Simulation summary

r2SCAN shifted to the HSE06 gap predicts that AgCrSe2 (R3m) has a refractive index at 589 nm (across c) of 3.91 and a refractive index at 589 nm (along c) of 3.72.